Calculated properties

- rock-salt silver chloride: rev-vdW-DF2 theoretical density 5.62 g/cm^3 [experiment: density = 5.6 g/cm³ (cerargyrite)]